Computed values

DFT (LDA) gives Ti2Mo3Ni (Cm) a density of states within about 0.2 eV of the Fermi level of 1.153 states/eV per atom. DFT-PBEsol gives NiCuAl₃ (I4mm) a density of states within about 0.2 eV of the Fermi level of 0.403 states/eV per atom.